Simulation summary

r²SCAN+rVV10 predicts that AlN (wurtzite), Ga content 16.7% and Gd content 16.7% of cation sites (stress-free, single Al32Ga8Gd8N48 special quasirandom structure, lowest-barrier path found without constraints for polarization reversal in 48 formula units) (remark: 4f levels left out) has an average volume per cation in the transition-state structure of 23.74 Å^3, a c/a at the transition state of 1.592 and a calculated band gap (at the transition state) of 2.88 eV.
r²SCAN+rVV10 predicts that polar orthorhombic (Pca21) Hf0.5Zr0.5O2 with Mg on 6.25% of the cation sites and compensating vacancies on 3.12% of the O sites (clamped to the polar phase's (001) plane at -2% biaxial strain, in its own lowest orientation, one quasi-random Hf15Zr15Mg2O62 cell) has a volume per cation site of 33.22 Å^3 and an in-plane film stress, averaged over the two in-plane directions (tensile > 0) of -2.4 GPa.
r²SCAN+rVV10 gives antipolar orthorhombic Pbca HfO2 with cation fractions of 6.25% aluminum and 6.25% niobium (epitaxial constraint: polar phase (001), biaxial strain 0%, orientation of lowest energy for this phase, 1 SQS, Hf28Al2Nb2O64) a volume per cation site of 32.60 Å^3 and an in-plane film stress, averaged over the two in-plane directions (tensile > 0) of 3.3 GPa.
r²SCAN+rVV10 predicts that rock salt GaN with P on 2.08% of the anion sites (fully relaxed Ga48PN47 supercell) has a volume per cation site of 18.96 Å^3.
r²SCAN+rVV10 predicts that ZrO2 (polar orthorhombic Pca2₁) doped with La on 6.25% of the cation sublattice and charge-balanced by vacancies on 1.56% of O sites ((111) film with εxx = εyy = +2% in the film plane, one Zr30La2O63 SQS supercell, homogeneous reversal via space group Pbcm, O atoms traversing the cation planes) has an average volume per cation in the transition-state structure of 34.78 Å^3 and a calculated band gap (at the transition state) of 3.87 eV.
r²SCAN+rVV10 predicts that wurtzite Al0.75Sc0.25N with Mg on 8.33% of the cation sites and Hf on 8.33% of the cation sites (stress-free, one quasi-random Al28Sc12Hf4Mg4N48 cell, lowest unconstrained path found for polarization reversal in 48 formula units) has an average volume per cation in the transition-state structure of 22.42 Å^3, a c/a at the transition state of 1.267 and a calculated band gap (at the transition state) of 1.91 eV.
r²SCAN+rVV10 gives Pca2₁ Hf0.5Zr0.5O2 (epitaxial constraint: polar phase (101), biaxial strain -2%, orientation of lowest energy for this phase, 1 SQS, Hf16Zr16O64) a volume per cation site of 32.74 Å^3 and an in-plane film stress, averaged over the two in-plane directions (tensile > 0) of -8.5 GPa.
r²SCAN+rVV10 predicts that Hf0.25Zr0.75O2 (polar orthorhombic Pca2₁) doped with Mg on 3.12% of the cation sublattice and charge-balanced by vacancies on 1.56% of O sites (zero pressure, one Zr24Hf7MgO63 SQS) has a volume per cation site of 33.71 Å^3 and a mean displacement of the anions along the polar axis from the cubic fluorite positions of 0.273 Å.
r²SCAN+rVV10 predicts that (Mg, Ti) co-doped layered hexagonal AlN with 16.7% Mg and 16.7% Ti on the cation sites, layers held flat (on a wurtzite-phase (0001) template at -2% epitaxial strain, single quasirandom Al32Mg8Ti8N48 supercell) has a volume per cation site of 19.03 Å^3, a unit-cell c/a ratio of 1.444 and an in-plane film stress, averaged over the two in-plane directions (tensile > 0) of -44.3 GPa.
r²SCAN+rVV10 predicts that polar orthorhombic (Pca21) HfO2 with Ag on 6.25% of the cation sites and compensating vacancies on 4.69% of the O sites (stress-free, one quasi-random Hf30Ag2O61 cell, uniform polarization reversal with oxygen crossing the cation planes, through Pbcm) has an average volume per cation in the transition-state structure of 32.92 Å^3 and a calculated band gap (at the transition state) of 2.65 eV.
r²SCAN+rVV10 gives (Be, Ge) co-doped layered hexagonal AlN with 12.5% Be and 12.5% Ge on the cation sites, layers held flat (zero pressure, one Al36Be6Ge6N48 SQS) a volume per cation site of 19.24 Å^3 and a unit-cell c/a ratio of 1.311.
r²SCAN+rVV10 gives antipolar orthorhombic (Pbca) Hf0.5Zr0.5O2 with Be on 3.12% of the cation sites and compensating vacancies on 1.56% of the O sites (clamped to the polar phase's (111) plane at +2% biaxial strain, in its own lowest orientation, one quasi-random Zr16Hf15BeO63 cell) a volume per cation site of 34.29 Å^3 and an in-plane film stress, averaged over the two in-plane directions (tensile > 0) of 8.4 GPa.
r²SCAN+rVV10 gives polar orthorhombic (Pca21) Hf0.5Zr0.5O2 with Sc on 12.5% of the cation sites and Mo on 6.25% of the cation sites (stress-free, one quasi-random Hf13Zr13Sc4Mo2O64 cell, lowest unconstrained path found for polarization reversal in 32 formula units) an average volume per cation in the transition-state structure of 33.56 Å^3 and a calculated band gap (at the transition state) of 2.38 eV.
r²SCAN+rVV10 predicts that Hf0.5Zr0.5O2 (polar orthorhombic Pca2₁) doped with Ca on 6.25% of the cation sublattice and charge-balanced by vacancies on 3.12% of O sites (epitaxial constraint: polar phase (111), biaxial strain +2%, orientation of lowest energy for this phase, 1 SQS, Hf15Zr15Ca2O62) has a volume per cation site of 34.51 Å^3 and an in-plane film stress, averaged over the two in-plane directions (tensile > 0) of 5.8 GPa.
r²SCAN+rVV10 gives ZrO2 (polar orthorhombic Pca2₁) doped with Mg on 6.25% of the cation sublattice and charge-balanced by vacancies on 3.12% of O sites ((001) film with εxx = εyy = +2% in the film plane, one Zr30Mg2O62 SQS supercell, homogeneous reversal via space group Pbcm, O atoms traversing the cation planes) (remark: includes an atom's hop to another site) an average volume per cation in the transition-state structure of 33.89 Å^3 and a calculated band gap (at the transition state) of 3.55 eV.
r²SCAN+rVV10 predicts that polar orthorhombic Hf0.5Zr0.5O2 (space group 29) with a cation-site Ce fraction of 12.5% (-2% biaxially strained (111) film, disorder represented by a single Hf14Zr14Ce4O64 SQS, concerted polarization flip along the tetragonal pathway) has an average volume per cation in the transition-state structure of 34.02 Å^3 and a calculated band gap (at the transition state) of 2.55 eV.
r²SCAN+rVV10 predicts that tetragonal (P42/nmc) ZrO2 with Mg on 6.25% of the cation sites and Nb on 12.5% of the cation sites (stress-free, one quasi-random Zr26Nb4Mg2O64 cell) has a volume per cation site of 33.33 Å^3.
r²SCAN+rVV10 predicts that polar orthorhombic (Pca21) ZrO2 with Lu on 6.25% of the cation sites and compensating vacancies on 1.56% of the O sites ((001) film at 0% biaxial strain, one quasi-random Zr30Lu2O63 cell, uniform polarization reversal with oxygen crossing the cation planes, through Pbcm) has an average volume per cation in the transition-state structure of 33.32 Å^3 and a calculated band gap (at the transition state) of 3.51 eV.
r²SCAN+rVV10 gives rock salt ZnO with Na on 25% of the cation sites and Y on 25% of the cation sites (stress-free, one quasi-random Zn24Na12Y12O48 cell) a volume per cation site of 23.17 Å^3.
r²SCAN+rVV10 predicts that wurtzite AlN doped with Hf (6.25% of cation sites), charge-compensated by cation vacancies (2.08% of cation sites) ((0001) film under 0% biaxial strain, one quasirandom Al44Hf3N48 supercell, lowest of the unconstrained polarization-reversal paths found, 48 f.u. reversed) has an average volume per cation in the transition-state structure of 21.61 Å^3, a c/a at the transition state of 1.615 and a calculated band gap (at the transition state) of 3.07 eV.
r²SCAN+rVV10 gives wurtzite Al0.75Sc0.25N co-doped with Be on 2.08% of cation sites and O on 2.08% of anion sites (stress-free, one Al35Sc12BeN47O SQS, homogeneous ferroelectric reversal along the path through the layered-hexagonal nonpolar reference) an average volume per cation in the transition-state structure of 21.24 Å^3, a c/a at the transition state of 1.287 and a calculated band gap (at the transition state) of 2.30 eV.
r²SCAN+rVV10 gives antipolar orthorhombic Pbca Hf0.5Zr0.5O2 with cation fractions of 3.12% magnesium and 6.25% tantalum (zero pressure, one Zr15Hf14Ta2MgO64 SQS) a volume per cation site of 33.02 Å^3.
r²SCAN+rVV10 predicts that Hf0.5Zr0.5O2:S in the polar Pca21 orthorhombic phase, 6.25% anion-site substitution (σ = 0, one Hf16Zr16O60S4 SQS supercell, coherent polarization reversal with polar/spacer layer exchange) has an average volume per cation in the transition-state structure of 37.58 Å^3 and a calculated band gap (at the transition state) of 3.06 eV.
r²SCAN+rVV10 predicts that AlN (wurtzite), Ca content 8.33% and Zr content 8.33% of cation sites ((0001) film under +3% biaxial strain, one quasirandom Al40Ca4Zr4N48 supercell, lowest of the unconstrained polarization-reversal paths found, 48 f.u. reversed) has an average volume per cation in the transition-state structure of 23.29 Å^3, a c/a at the transition state of 1.493 and a calculated band gap (at the transition state) of 2.65 eV.
r²SCAN+rVV10 predicts that phosphorus-substituted AlN in the layered hexagonal structure held planar, with 4.17% of anion sites occupied by P (fully relaxed Al48P2N46 supercell) has a volume per cation site of 20.13 Å^3 and a unit-cell c/a ratio of 1.279.
r²SCAN+rVV10 gives (Zn, Ti) co-doped layered hexagonal AlN with 8.33% Zn and 8.33% Ti on the cation sites, layers held flat (on a wurtzite-phase (0001) template at +2% epitaxial strain, single quasirandom Al40Zn4Ti4N48 supercell) a volume per cation site of 19.32 Å^3, a unit-cell c/a ratio of 1.362 and an in-plane film stress, averaged over the two in-plane directions (tensile > 0) of -17.4 GPa.
r²SCAN+rVV10 gives polar orthorhombic (Pca21) Hf0.75Zr0.25O2 with Sc on 12.5% of the cation sites and compensating vacancies on 3.12% of the O sites (stress-free, one quasi-random Hf21Zr7Sc4O62 cell, uniform polarization reversal with oxygen crossing the cation planes, through Pbcm) an average volume per cation in the transition-state structure of 32.84 Å^3 and a calculated band gap (at the transition state) of 3.58 eV.
r²SCAN+rVV10 predicts that antipolar orthorhombic Pbca ZrO2 with cation fractions of 3.12% magnesium and 3.12% molybdenum (zero pressure, one Zr30MgMoO64 SQS) has a volume per cation site of 33.46 Å^3.
r²SCAN+rVV10 predicts that Pca2₁ ZrO2 ((101) film at -1% in-plane biaxial strain, single-domain switching via the tetragonal structure) has an average volume per cation in the transition-state structure of 33.66 Å^3 and a calculated band gap (at the transition state) of 4.79 eV.
r²SCAN+rVV10 gives polar orthorhombic (Pca21) ZrO2 with Pr on 12.5% of the cation sites and compensating vacancies on 3.12% of the O sites (stress-free, one quasi-random Zr28Pr4O62 cell) (remark: the polar phase is strongly distorted) a volume per cation site of 35.00 Å^3 and a mean displacement of the anions along the polar axis from the cubic fluorite positions of 0.176 Å.
r²SCAN+rVV10 gives layered hexagonal (held flat) ZnO with Mn on 16.7% of the cation sites (stress-free, one quasi-random Zn40Mn8O48 cell) a volume per cation site of 22.83 Å^3, a unit-cell c/a ratio of 1.291 and a M_tot per cell (spin only, FM start) of 39.5 Bohr magnetons.
r²SCAN+rVV10 predicts that potassium-doped tetragonal Hf0.5Zr0.5O2 (space group P42/nmc) with K on 6.25% of its cation sites and compensating vacancies on 4.69% of its O sites (zero pressure, one Hf15Zr15K2O61 SQS) (remark: the tetragonal cell is distorted, and is tetragonal only on average) has a volume per cation site of 33.72 Å^3.